## hydrogenated amorphous silicon carbonitride (SiCN:H) with 39% H (modelled as Si36N22C28H54), reaction Si-C + HCl → Si-Cl + H-C of one molecule with one Si-C bond, at one 1.85 Å bond picked as typical, with the attacked Si bonded to 1 H, 1 N and 2 C, and the leaving C to 1 H and 3 Si at angles of 106°, 110° and 116° to the bond
transition-state theory on r2SCAN+rVV10 results
remark: not checked against measurements; the glass is a bond-switching model; the highest of 2 saddles; rough, as the saddle's unstable mode wasn't resolved; no tunnelling or back reaction
log10 prefactor (s⁻¹, incl. ZPE term, 25 °C): 12.0
base-10 logarithm of the unimolecular rate constant in s⁻¹ for reaction of the pre-reactive complex at 400 °C: -5.0
log10 of the reaction rate per bond in s⁻¹ at 400 °C, in equilibrium with the gas at 1 bar: -10.6
log10 prefactor (s⁻¹, incl. ZPE term, 400 °C): 12.0
base-10 logarithm of the unimolecular rate constant in s⁻¹ for reaction of the pre-reactive complex at 900 °C: 2.2
log10 of the reaction rate per bond in s⁻¹ at 900 °C, in equilibrium with the gas at 1 bar: -3.7

## SiO2 with an amorphous structure, reaction Si-O + CH3OH → Si-OCH3 + H-O of one molecule with one Si-O bond, for cleavage of one 1.64 Å bond selected for a low transition-state energy, where the attacked Si has 4 O neighbors and the departing O has 2 Si neighbors, with an Si–O–Si angle of 128°
transition-state theory on r2SCAN+rVV10 results
remark: not checked against measurements; a learned potential made the glass; no tunnelling or back reaction
log10 prefactor (s⁻¹, incl. ZPE term, 900 °C): 13.2

## organosilicate glass (SiCOH) with one methyl group to each Si (modelled as Si22C22O33H66), reaction Si-O + HCl → Si-Cl + H-O of one molecule with one Si-O bond, at one 1.63 Å bond picked as typical, with the attacked Si bonded to 3 O and 1 C, and the leaving O to 2 Si at an angle of 133° to the bond
transition-state theory on r2SCAN+rVV10 results
remark: not checked against measurements; the glass is a bond-switching model; rough, as the saddle's unstable mode wasn't resolved; no tunnelling or back reaction
log10 prefactor (s⁻¹, incl. ZPE term, 25 °C): 11.2
base-10 logarithm of the unimolecular rate constant in s⁻¹ for reaction of the pre-reactive complex at 400 °C: 2.2
log10 of the reaction rate per bond in s⁻¹ at 400 °C, in equilibrium with the gas at 1 bar: -4.8
log10 prefactor (s⁻¹, incl. ZPE term, 400 °C): 11.7
base-10 logarithm of the unimolecular rate constant in s⁻¹ for reaction of the pre-reactive complex at 900 °C: 6.4
log10 of the reaction rate per bond in s⁻¹ at 900 °C, in equilibrium with the gas at 1 bar: -0.5

## phosphosilicate glass (PSG) with P:Si = 1:8 (Si32P4O74 model), reaction P-O + NH3 → P-NH2 + H-O of one molecule with one P-O bond, for cleavage of one 1.59 Å bond selected for a low transition-state energy, where the attacked P has 4 O neighbors and the departing O has 2 P neighbors, with an P–O–P angle of 132°
transition-state theory on r2SCAN+rVV10 results
remark: not checked against measurements; the glass is a bond-switching model; the highest of 2 saddles; rough, as the saddle's unstable mode wasn't resolved; a higher saddle may lie on the way; no tunnelling or back reaction
log10 prefactor (s⁻¹, incl. ZPE term, 900 °C): 11.2

## amorphous Si40O40N18C10H14 cell representing SiOCN with 11 at.% H, reaction Si-C + HF → Si-F + H-C of one molecule with one Si-C bond, a single 1.98 Å bond, picked for its low product energy, between the attacked Si (bound to 3 O, 1 C) and the leaving C (bound to 2 H, 2 Si, angles to the bond 101°, 102°, 140°)
transition-state theory on r2SCAN+rVV10 results
remark: not checked against measurements; the glass is a bond-switching model; no tunnelling or back reaction
log10 prefactor (s⁻¹, incl. ZPE term, 900 °C): 12.3

## FSG (SiOF) with 7 at.% F (modeled as Si36F8O68), reaction Si-F + H2 → Si-H + HF of one molecule with one Si-F bond, for one 1.59 Å bond picked to give a low-energy transition state, where F bonded to 1 Si is displaced from a four-coordinate Si (F at 1.59 Å, O at 1.61, 1.61 and 1.61 Å)
transition-state theory on r2SCAN+rVV10 results
remark: not checked against measurements; the glass is a bond-switching model; no tunnelling or back reaction
log10 prefactor (s⁻¹, incl. ZPE term, 900 °C): 10.1

## organosilicate glass (SiCOH) with CH3/Si = 1/3 (Si30C10O55H30 model), reaction Si-CH3 + HF → Si-F + CH4 of one molecule with one Si-CH3 bond, for one representative 1.83 Å Si–C bond, attacked Si coordinated by 3 O and 1 C, leaving C by 3 H and 1 Si, at 110°, 111° and 112° to the breaking bond
transition-state theory on r2SCAN+rVV10 results
remark: not checked against measurements; the glass is a bond-switching model; no tunnelling or back reaction
log10 prefactor (s⁻¹, incl. ZPE term, 25 °C): 13.4
base-10 logarithm of the unimolecular rate constant in s⁻¹ for reaction of the pre-reactive complex at 400 °C: -1.3
log10 of the reaction rate per bond in s⁻¹ at 400 °C, in equilibrium with the gas at 1 bar: -4.7
log10 prefactor (s⁻¹, incl. ZPE term, 400 °C): 12.5
base-10 logarithm of the unimolecular rate constant in s⁻¹ for reaction of the pre-reactive complex at 900 °C: 4.3
log10 of the reaction rate per bond in s⁻¹ at 900 °C, in equilibrium with the gas at 1 bar: -0.3

## carbon-doped oxide (SiCOH) with two CH3 for every three Si (amorphous Si27C18O45H54 model), reaction Si-O + HCl → Si-Cl + H-O of one molecule with one Si-O bond, one bond chosen as representative, 1.62 Å long, coordination 4 O at the attacked Si and 2 Si at the leaving O, angle at that O 145°
transition-state theory on r2SCAN+rVV10 results
remark: not checked against measurements; the glass is a bond-switching model; rough, as the saddle's unstable mode wasn't resolved; no tunnelling or back reaction
log10 prefactor (s⁻¹, incl. ZPE term, 25 °C): 10.5
base-10 logarithm of the unimolecular rate constant in s⁻¹ for reaction of the pre-reactive complex at 400 °C: -1.3
log10 of the reaction rate per bond in s⁻¹ at 400 °C, in equilibrium with the gas at 1 bar: -5.3
log10 prefactor (s⁻¹, incl. ZPE term, 400 °C): 11.0
base-10 logarithm of the unimolecular rate constant in s⁻¹ for reaction of the pre-reactive complex at 900 °C: 4.1
log10 of the reaction rate per bond in s⁻¹ at 900 °C, in equilibrium with the gas at 1 bar: -0.8

## Si2N2O with an amorphous structure, reaction Si-O + H2O → Si-OH + H-O of one molecule with one Si-O bond, for one representative 1.61 Å Si–O bond, attacked Si coordinated by 3 O and 1 N, leaving O by 2 Si, Si–O–Si angle 122°
transition-state theory on r2SCAN+rVV10 results
remark: not checked against measurements; a learned potential made the glass; the attacked bond doesn't fully break; no tunnelling or back reaction
log10 prefactor (s⁻¹, incl. ZPE term, 25 °C): 14.0
base-10 logarithm of the unimolecular rate constant in s⁻¹ for reaction of the pre-reactive complex at 400 °C: -5.9
log10 of the reaction rate per bond in s⁻¹ at 400 °C, in equilibrium with the gas at 1 bar: -13.0
log10 prefactor (s⁻¹, incl. ZPE term, 400 °C): 13.2
base-10 logarithm of the unimolecular rate constant in s⁻¹ for reaction of the pre-reactive complex at 900 °C: 2.0
log10 of the reaction rate per bond in s⁻¹ at 900 °C, in equilibrium with the gas at 1 bar: -5.3

## amorphous SiC:H with a hydrogen content of 42 at.% (simulation cell Si40C44H60), reaction Si-H + HF → Si-F + H2 of one molecule with one Si-H bond, attack at Si bearing 1 H and 3 C, leaving H attached to 1 Si, one 1.51 Å bond chosen as representative
transition-state theory on r2SCAN+rVV10 results
remark: not checked against measurements; the glass is a bond-switching model; no tunnelling or back reaction
log10 prefactor (s⁻¹, incl. ZPE term, 25 °C): 13.1
base-10 logarithm of the unimolecular rate constant in s⁻¹ for reaction of the pre-reactive complex at 400 °C: 0.4
log10 of the reaction rate per bond in s⁻¹ at 400 °C, in equilibrium with the gas at 1 bar: -3.4
log10 prefactor (s⁻¹, incl. ZPE term, 400 °C): 12.4
base-10 logarithm of the unimolecular rate constant in s⁻¹ for reaction of the pre-reactive complex at 900 °C: 5.3
log10 of the reaction rate per bond in s⁻¹ at 900 °C, in equilibrium with the gas at 1 bar: 0.5

## SiN:H (amorphous, H content 20 at.%, model Si44N62H26), reaction Si-N + H2 → Si-H + H-N of one molecule with one Si-N bond, one typical bond, r = 1.71 Å, θ(Si–N–Si) = 111°/131° to it, nearest neighbors of attacked Si: 4 N, of leaving N: 3 Si
transition-state theory on r2SCAN+rVV10 results
remark: not checked against measurements; the glass is a bond-switching model; other bonds change too; the highest of 2 saddles; the attacked bond doesn't fully break; no tunnelling or back reaction
log10 prefactor (s⁻¹, incl. ZPE term, 900 °C): 11.7

## hydrogenated amorphous silicon, with 10% H (modelled as H12Si108), reaction Si-H + H2O → Si-OH + H2 of one molecule with one Si-H bond, at one 1.5 Å bond picked for a low transition state, with the attacked Si bonded to H at 1.50, Si at 2.32, Si at 2.37 and Si at 2.38 Å, and the leaving H to 1 Si
transition-state theory on r2SCAN+rVV10 results
remark: not checked against measurements; a learned potential made the glass; other bonds change too; includes the molecule's move from another atom, where it may react more easily; no tunnelling or back reaction
log10 prefactor (s⁻¹, incl. ZPE term, 25 °C): 14.0
base-10 logarithm of the unimolecular rate constant in s⁻¹ for reaction of the pre-reactive complex at 400 °C: -1.4
log10 prefactor (s⁻¹, incl. ZPE term, 400 °C): 13.4
base-10 logarithm of the unimolecular rate constant in s⁻¹ for reaction of the pre-reactive complex at 900 °C: 4.7
log10 prefactor (s⁻¹, incl. ZPE term, 900 °C): 13.2

## MgSiO3 with an amorphous structure, reaction Si-O + H2O → Si-OH + H-O of one molecule with one Si-O bond, at one typical 1.62 Å bond of the attacked SiO4 unit, leaving O shared by 1 Si and 2 Mg, its other bonds at 98° and 130° to this one
transition-state theory on r2SCAN+rVV10 results
remark: not checked against measurements; a learned potential made the glass; other bonds change too; includes the molecule's move from another atom, where it may react more easily; rough, as the saddle's unstable mode wasn't resolved; the attacked bond doesn't fully break; no tunnelling or back reaction
log10 prefactor (s⁻¹, incl. ZPE term, 25 °C): 12.2
log10 prefactor (s⁻¹, incl. ZPE term, 400 °C): 12.4
log10 prefactor (s⁻¹, incl. ZPE term, 900 °C): 12.5

## SiO2 glass with six Si atoms per OH group (represented by Si36O75H6), reaction Si-OH + H2O → Si-OH + H2O of one molecule with one Si-OH bond, one representative site: d(Si–O) = 1.6 Å, ∠Si–O–H = 126°, attacked Si neighbors 4 O, leaving O neighbors 1 H + 1 Si
transition-state theory on r2SCAN+rVV10 results
remark: not checked against measurements; the glass is a bond-switching model; other bonds change too; includes the molecule's move from another atom, where it may react more easily; no tunnelling or back reaction
log10 prefactor (s⁻¹, incl. ZPE term, 25 °C): 14.9
base-10 logarithm of the unimolecular rate constant in s⁻¹ for reaction of the pre-reactive complex at 400 °C: 7.6
log10 prefactor (s⁻¹, incl. ZPE term, 400 °C): 14.0
base-10 logarithm of the unimolecular rate constant in s⁻¹ for reaction of the pre-reactive complex at 900 °C: 10.0
log10 prefactor (s⁻¹, incl. ZPE term, 900 °C): 13.7

## Si28B6P4O75 model of BPSG with three B and two P for every 14 Si, reaction Si-O + H2 → Si-H + H-O of one molecule with one Si-O bond, for cleavage of one 1.6 Å bond selected for a low transition-state energy, where the attacked Si has 4 O neighbors and the departing O has 2 Si neighbors, with an Si–O–Si angle of 149°
transition-state theory on r2SCAN+rVV10 results
remark: not checked against measurements; the glass is a bond-switching model; other bonds change too; a higher saddle may lie on the way; no tunnelling or back reaction
log10 prefactor (s⁻¹, incl. ZPE term, 900 °C): 11.8

## SiCO glass without hydrogen (carbon content 9 at.%, represented by Si42C10O64), reaction Si-O + HF → Si-F + H-O of one molecule with one Si-O bond, cleavage of one 1.68 Å bond chosen for a low-lying product, between an attacked Si bonded to 3 O and 1 C and a leaving O bridging 2 Si at an angle of 125°
transition-state theory on r2SCAN+rVV10 results
remark: not checked against measurements; the glass is a bond-switching model; no tunnelling or back reaction
log10 prefactor (s⁻¹, incl. ZPE term, 25 °C): 12.9
base-10 logarithm of the unimolecular rate constant in s⁻¹ for reaction of the pre-reactive complex at 400 °C: 8.9
log10 of the reaction rate per bond in s⁻¹ at 400 °C, in equilibrium with the gas at 1 bar: 5.6
log10 prefactor (s⁻¹, incl. ZPE term, 400 °C): 12.3
base-10 logarithm of the unimolecular rate constant in s⁻¹ for reaction of the pre-reactive complex at 900 °C: 10.1
log10 of the reaction rate per bond in s⁻¹ at 900 °C, in equilibrium with the gas at 1 bar: 5.7

## organosilicate glass (SiCOH) with CH2 as a quarter of its bridges (modelled as Si32C16O48H32), reaction Si-O + H2O → Si-OH + H-O of one molecule with one Si-O bond, at one 1.64 Å bond picked as typical, with the attacked Si bonded to 2 O and 2 C, and the leaving O to 2 Si at an angle of 131° to the bond
transition-state theory on r2SCAN+rVV10 results
remark: not checked against measurements; the glass is a bond-switching model; the highest of 2 saddles; rough, as the saddle's unstable mode wasn't resolved; no tunnelling or back reaction
log10 prefactor (s⁻¹, incl. ZPE term, 900 °C): 12.2